Computed values

the gas-phase dissociative electron attachment e⁻ + HfCpF2 → HfF2 + Cp⁻ was studied in PBE0-D3(BJ)//ωB97X-D3(BJ) (remark: not checked against measurements; the spin-orbit correction may lower a closed shell slightly too much), where its thermochemical threshold energy at 0 K equals 2.71 eV. Within r²SCAN-D4//ωB97X-D3(BJ), the gas-phase ion-pair formation e⁻ + W(tBu)F5 → W(tBu)F4⁺ + F⁻ + e⁻ (remark: not checked against measurements) is found to have a thermochemical threshold energy at 0 K of 8.81 eV. the IrH⁻ + CO⁺ ion-pair channel of gas-phase IrH(CO) under electron impact was studied in ωB97M-V//ωB97X-D3(BJ) (remark: not checked against measurements), where its thermochemical threshold energy at 0 K equals 15.16 eV. the gas-phase dissociative electron attachment e⁻ + SiCl(OMe) → SiCl⁻ + OCH3 was studied in CCSD(T)//ωB97X-D3(BJ) (remark: not checked against measurements), where its thermochemical threshold energy at 0 K equals 3.61 eV.